First-principles data

TlYSe2 [R3m]; r²SCAN with spin-orbit coupling; valley splitting energy at the top of the valence band with the r2SCAN meta-GGA: 0.000 meV
wurtzite InAs; r²SCAN with spin-orbit coupling; valley splitting energy at the top of the valence band with the r2SCAN meta-GGA: 0.000 meV
Hf(TeO3)2 [P3]; r²SCAN with spin-orbit coupling; valley splitting energy at the top of the valence band with the r2SCAN meta-GGA: 0.000 meV